Simulation summary

1. solid La(C9H15O2)3(bipy) (C9H15O2 has SMILES CC(C)C(=O)C=C([O-])C(C)C), molecular crystal, space group P-1, 4 formula units per primitive cell, hypothetical packing copied from the Er analogue: rev-vdW-DF2 La-O bond length (avg.) 2.464 angstrom, La-N bond length (avg.) 2.732 angstrom, smallest intermolecular O–H separation 2.26 angstrom, smallest intermolecular C–H separation 2.59 angstrom, closest approach of hydrogen atoms in different molecules 2.17 angstrom, smallest intermolecular La–C separation 4.03 angstrom